| formula | space group | theory | enthalpy of formation [eV per atom] |
|---|---|---|---|
| IrPd6Pt9P2 | Cm | DFT-r2SCAN | -0.19 |
| SrCa₄ | P6₃/mmc | r²SCAN+rVV10 | 0.02 |
| AgNbS₂ | P6₃/mmc | r²SCAN+rVV10 | -0.95 |
| Na₅Pt₂H₆Cl | I-4m2 | DFT-PBEsol | -0.54 |